Computed values

Compound, Symmetry, Case, Method, Remark, Result
Os₂W₃MoTe₈, #1, -, PBEsol+U, doubtful: it includes the strain energy of another functional's geometry, mixing enthalpy with respect to P1̄ Mo₂OsTe₄ and P1̄ W₂OsTe₄ -4.763 meV per atom
fcc Pt, -, "point defect Mo_Pt, 1 of 27 replaced", r2SCAN+SOC, -, density of states within about 0.4 eV of the Fermi energy 1.218 states/eV per atom
ZnCo₃, #166, -, r²SCAN, -, formation energy from the elements 0.01 eV atom⁻¹
chalcopyrite CuAlS2, I-42d, "Cr substituting for Cu, 1 in 10", SevenNet-l3i5 (machine-learned potential), -, ΔE_sub 0.92 eV
Co₃Ir₄Ru, #123, "(110) face, 7.5 Å slab", N12, -, WF 4.86 eV
SrPb3Cu2O6, C2, -, HSE06, doubtful, largest single-site spin moment (m_max) 0.597 μB
Ba2Au2SnAs, P-6m2, "neutral As vacancy, 24-atom cell", r²SCAN, doubtful, density of states within about 0.4 eV of the Fermi energy 0.392 states/eV per atom
W₂VGe₃Si₃, #107, -, r²SCAN, -, density of states within about 0.2 eV of the Fermi energy 0.284 states/eV per atom
InRhGd₄, #216, -, r²SCAN, -, bulk modulus K 60 GPa
PbS₂, #205, "(110) face, 9.7 Å slab", r²SCAN, -, conduction band minimum below the vacuum level 3.22 eV
AlGa₃In₂As₆, #25, "point defect Se_As (site 4 of 4), 1 of 12 replaced", r2SCAN+D3(BJ), doubtful: it includes the strain energy of another functional's geometry, ΔE_sub 0.27 eV
CoAl5, P-3m1, -, LDA+SOC, -, density of states within about 0.2 eV of the Fermi energy 0.486 states/eV per atom; largest single-site spin moment (m_max) 0.497 μB; max. abs. orbital moment on a single atom 0.017 μB